Calculated properties

vdW-DF2 predicts that rock-salt niobium(IV) carbide (+3.38% shear strain between [110] and [001]) has an E_strained − E_unstrained of 6.365 meV atom⁻¹ and a shear stress of 5.172 GPa.

EAM (force field) gives triclinic W2Mo2Ni (P1, triclinic) (-0.75% biaxial strain in the (001) plane) an E_strained − E_unstrained of 2.168 meV atom⁻¹ and an average in-plane normal stress (+ tensile, − compressive) of -3.034 GPa.

PBEsol predicts that Cd2Hg4Se3S3 (P1) (-1% biaxial strain in the (010) plane) has an E_strained − E_unstrained of 1.369 meV atom⁻¹ and an average in-plane normal stress (+ tensile, − compressive) of -0.765 GPa.

r2SCAN gives rhombohedral IGZO (R3m, rhombohedral) (+1% biaxial strain in the (10-10) plane) an E_strained − E_unstrained of 1.704 meV atom⁻¹ and an average in-plane normal stress (+ tensile, − compressive) of 2.442 GPa.

rev-vdW-DF2 gives orthorhombic In2B3N4As (Imm2, orthorhombic) (+1.5% biaxial strain in the (001) plane) an E_strained − E_unstrained of 5.216 meV atom⁻¹ and an average in-plane normal stress (+ tensile, − compressive) of 4.684 GPa.

SevenNet-0 (machine-learned potential) predicts that trigonal Li14MnCuO9 (P3, trigonal) (+1% biaxial strain in the (0001) plane) has an E_strained − E_unstrained of 0.629 meV atom⁻¹ and an average in-plane normal stress (+ tensile, − compressive) of 1.089 GPa.

PBEsol predicts that orthorhombic Sr2NiAuAl4 (Amm2, orthorhombic) (-3% biaxial strain in the (001) plane) (remark: doubtful) has an E_strained − E_unstrained of 19.16 meV atom⁻¹.

r2SCAN predicts that tetragonal CaCu6As2 (P4/mmm, tetragonal) (+3.38% shear strain between [110] and [001]) (remark: doubtful: the k-mesh, or the interpolation on it, may be too coarse) has an E_strained − E_unstrained of 0.400 meV atom⁻¹ and a shear stress of 0.445 GPa.

PET-MAD-S 1.6+D3(BJ) (machine-learned potential) gives triclinic selenium monosulfide (P1, triclinic) (+1% biaxial strain in the (001) plane) (remark: doubtful: it relaxed to a cell whose proportions differ from the given one's by over 8%) an E_strained − E_unstrained of 0.231 meV atom⁻¹ and an average in-plane normal stress (+ tensile, − compressive) of 0.118 GPa.

SevenNet-l3i5 (machine-learned potential) predicts that tetragonal Mn3P (I-4, tetragonal) (+1.6% uniaxial strain along [001], other dimensions held) has an E_strained − E_unstrained of 1.694 meV atom⁻¹ and a uniaxial stress (tension positive) of 3.135 GPa.

PET-MAD-S 1.6 (machine-learned potential) predicts that monoclinic HfTaV2C4 (C2/m, monoclinic) (+4.5% uniaxial strain along [100]) has an E_strained − E_unstrained of 19.93 meV atom⁻¹ and a uniaxial stress (tension positive) of 13.84 GPa.

optB88-vdW predicts that B2 PdAl (Pm-3m, cubic) (+1.6% biaxial strain in the (001) plane) (remark: doubtful: the k-mesh, or the interpolation on it, may be too coarse) has an E_strained − E_unstrained of 1.514 meV atom⁻¹ and an average in-plane normal stress (+ tensile, − compressive) of 1.540 GPa.